DFT results

* Ru6Pt in R-3m, No. 166: DFT-r2SCAN formation energy 0.09 eV per atom